{"formula": "C", "sg": "Fd-3m, no. 227", "case": "Mg-S pair (Mg_C–S_C), charge state 0", "xc": "r2SCAN", "remark": "such values missed their lab check; one k-point can split like atoms by about 0.3 eV", "C 1s ΔBE (initial state, defective minus perfect crystal, 3-atom average at 1.9 Å from the defect center) [eV]": -2.66, "C 1s ΔBE (initial state, defective minus perfect crystal, 3-atom average at 2.4 Å from the defect center) [eV]": 0.51, "C 1s ΔBE (initial state, defective minus perfect crystal, 3-atom average at 2.8 Å from the defect center) [eV]": 0.27, "C 1s ΔBE (initial state, defective minus perfect crystal, 2-atom average at 2.9 Å from the defect center) [eV]": 0.17, "C 1s ΔBE (initial state, defective minus perfect crystal, 3-atom average at 3.2 Å from the defect center) [eV]": 0.39}